At the r2SCAN on HSE06 geometries level, an oxygen–lanthanum divacancy (VO–VLa) in hexagonal lanthanum oxide (P3̄m1) (charge -2, spin 1/2, on the O site with 4 La at a mean 2.39 Å, about Cs symmetry, nucleus: La with 7 O at 2.37 to 2.73 Å, 6.17 Å from the atom with the most spin) (remark: the isotropic part lacks core polarization) shows a ¹³⁹La Fermi contact hyperfine coupling of 18.6 MHz and a lanthanum-139 axial hyperfine parameter b (with A∥ = a + 2b) of 1.99 MHz.